| compound | space group | functional | calculated E_g^dir [eV] |
|---|---|---|---|
| CrP4 | C2/c | B3LYP | 1.78 |